Simulation summary

Ti₂CoNi₃Si₆ [Amm2, orthorhombic] / RPBE (remark: doubtful: it includes the strain energy of another functional's geometry) / heat of formation -0.36 eV per atom